DFT results

Sn3SSeTe in Imm2
functional: HSE06
remark: doubtful: it includes the strain energy of another functional's geometry
formation energy: -0.30 eV per atom